Formula & Space group & Functional & Result & experiment \\
\hline
rhombohedral HfGaN$_{2}$ & R$\bar{3}$m, #166 & r2SCAN & density 8.29 g/cm³; energy above competing phases 401 meV/atom; cohesive energy 5.60 eV/atom; states at Fermi level 0.19 per eV per atom & - \\
rhombohedral MoVC & R$\bar{3}$m, #166 & r2SCAN & density 7.55 g/cm³; energy above competing phases 183 meV/atom; cohesive energy 6.22 eV/atom; states at Fermi level 0.75 per eV per atom & - \\
PdGeSb2S6 & R-3m & r2SCAN+rVV10 & density 4.84 g/cm³; energy above competing phases 177 meV/atom; cohesive energy 3.45 eV/atom; states at Fermi level 0.04 per eV per atom & - \\
monoclinic PtRhCo$_{4}$ & C2, #5 & r2SCAN & density 12.07 g/cm³; energy above competing phases 56 meV/atom; cohesive energy 5.04 eV/atom; states at Fermi level 0.82 per eV per atom & - \\
rhombohedral AlW$_{4}$ & R$\bar{3}$m, #166 & r2SCAN & density 16.18 g/cm³; cohesive energy 7.10 eV/atom; states at Fermi level 0.448 per eV per atom & - \\
Al3B7O12N2 & P3m1 & r2SCAN & density 3.27 g/cm³; energy above competing phases 90 meV/atom; cohesive energy 6.63 eV/atom & - \\
triclinic NdAlBi2 intermetallic & P-1, no. 2 & r2SCAN+rVV10 & density 8.77 g/cm³; energy above competing phases 41 meV/atom; states at Fermi level 0.31 per eV per atom & - \\
Mn2CoRu5 & Pmm2 & r2SCAN & density 10.62 g/cm³; energy above competing phases 134 meV/atom; cohesive energy 5.28 eV/atom; states at Fermi level 0.85 per eV per atom & - \\
tetragonal Nb$_{5}$Cr$_{4}$O$_{18}$ & P4$_{2}$nm, #102 & r2SCAN+U & density 5.38 g/cm³; states at Fermi level 0.049 per eV per atom & - \\
rhombohedral B$_{2}$O$_{3}$ & R$\bar{3}$c, #167 & r2SCAN & density 2.27 g/cm³; energy above competing phases 38 meV/atom; cohesive energy 6.69 eV/atom & B2O3 (amorphous): density = 1.8 g/cm³; B2O3 (phase not stated): cohesive energy = 6.467 eV per atom (heats of formation) \\
tetragonal CuBa$_{2}$Te$_{3}$ & P$\bar{4}$m2, #115 & r2SCAN & density 5.39 g/cm³; energy above competing phases 188 meV/atom; cohesive energy 3.72 eV/atom; states at Fermi level 0.93 per eV per atom & - \\
orthorhombic CoMnW$_{2}$B$_{2}$ & Pmc2$_{1}$, #26 & r2SCAN & density 13.33 g/cm³; cohesive energy 6.37 eV/atom; states at Fermi level 0.454 per eV per atom & - \\
orthorhombic TeSeO$_{4}$ & Ima2, #46 & r2SCAN & density 4.76 g/cm³; energy above competing phases -11 meV/atom; cohesive energy 3.59 eV/atom & TeSeO4 (Cc): density = 4.927 g/cm³ (X-ray diffraction) \\
HfO(NO3)2 & P21 & r2SCAN+rVV10 & density 3.89 g/cm³; energy above competing phases 36 meV/atom; cohesive energy 4.92 eV/atom & - \\
monoclinic SnZnS & P2$_{1}$, #4 & r2SCAN+rVV10 & density 5.05 g/cm³; energy above competing phases 76 meV/atom; cohesive energy 3.32 eV/atom; states at Fermi level 0.06 per eV per atom & - \\
orthorhombic SiP & Cmc21 & r2SCAN+rVV10 & density 2.36 g/cm³; energy above competing phases -43 meV/atom; cohesive energy 4.35 eV/atom & density = 2.4 g/cm³ (powder) \\